Li2Ni3Si (P-3m1)
functional: DFT-PBE
formation energy: -0.33 eV/atom

tetragonal lanthanum vanadate
functional: DFT (r2SCAN)
formation energy: -3.30 eV/atom

Fe2CuGe (P4/mmm)
functional: DFT (r2SCAN)
formation energy: 0.01 eV/atom

Li6ZnSi3 (P-6m2)
functional: r2SCAN+rVV10
formation energy: -0.24 eV/atom

YO (Fm-3m)
functional: DFT (r2SCAN)
formation energy: -2.99 eV/atom

SrPtH4 (Immm)
functional: DFT-PBEsol
formation energy: -0.56 eV/atom

LiScAu2Sb2 (P-4m2)
functional: r2SCAN+rVV10
formation energy: -0.69 eV/atom

Ti3NbCN3 (R3m)
functional: DFT (r2SCAN)
formation energy: -1.57 eV/atom

NaCl (P63/mmc)
functional: DFT (r2SCAN)
formation energy: -2.04 eV/atom
lab value: NaCl (Fm-3m): formation enthalpy -411 kJ/mol (298 K, bomb calorimetry)

LiMgIn2 (P4/mmm)
functional: DFT (r2SCAN)
formation energy: -0.24 eV/atom

Hf2Cu (I4/mcm)
functional: DFT (r2SCAN)
formation energy: -0.09 eV/atom

Li3Mg2Pd3Ge3 (P3m1)
functional: DFT-PBEsol
formation energy: -0.54 eV/atom

CsHgSb (P6_3/mmc)
functional: DFT (r2SCAN)
formation energy: -0.49 eV/atom

GeSb2 (Pnma)
functional: DFT (r2SCAN)
formation energy: 0.07 eV/atom

ScNb3C4 (Pm-3m)
functional: DFT (r2SCAN)
formation energy: -0.71 eV/atom

γ-indium sulfide (P-3m1)
functional: optB86b-vdW
formation energy: -0.58 eV/atom
lab value: In2S3 (I41/amd): formation enthalpy -355.8 kJ/mol (298 K)

TlPb2S2Cl (I4/mmm)
functional: r2SCAN+rVV10
formation energy: -0.81 eV/atom

Lu3ScPb2Te2 (P4/mmm)
functional: DFT (r2SCAN)
formation energy: -0.96 eV/atom

MoRuGe (F-43m)
functional: vdW-DF-cx
formation energy: -0.07 eV/atom

LaCuP2 (P4/nmm)
functional: r2SCAN+rVV10
formation energy: -1.00 eV/atom

Ti2TcAl (Fm-3m)
functional: DFT (r2SCAN)
formation energy: -0.52 eV/atom

Cs2LiTlF6 (R-3m)
functional: DFT (r2SCAN)
formation energy: -2.68 eV/atom

mercuric bromide (Pbcn)
functional: r2SCAN+rVV10
formation energy: -0.52 eV/atom
lab value: HgBr2 (Cmc21): formation enthalpy -40.6 kcal/mol, or -0.587 eV/atom (298 K)

lithium indium diphosphate (P2_1)
functional: DFT (r2SCAN)
formation energy: -2.37 eV/atom